TASK run on YCuGeS4 in I-4, #82 finished: CBM effective mass = 0.56 m_0
r2SCAN meta-GGA run on Al5AsSb4 in I-4m2, #119 finished: CBM effective mass = 0.22 m_0
r2SCAN meta-GGA run on AuLaBa2O6 in Fm-3m, #225 (remark: doubtful) finished: CBM effective mass = 0.42 m_0
SCAN+rVV10 run on Te5Se3O16 in Pm, #6 finished: CBM effective mass = 0.97 m_0
r2SCAN meta-GGA run on Ca4AsP11 in P1, #1 finished: CBM effective mass = 0.51 m_0
r2SCAN meta-GGA run on Sn2BiNaO6 in R3, #146 finished: CBM effective mass = 0.74 m_0
r2SCAN meta-GGA run on CdIn2SiO6 in R-3 finished: CBM effective mass = 0.23 m_0
DFT (PBEsol) run on Ga4InP2As3 in I-4m2, #119 finished: CBM effective mass = 0.04 m_0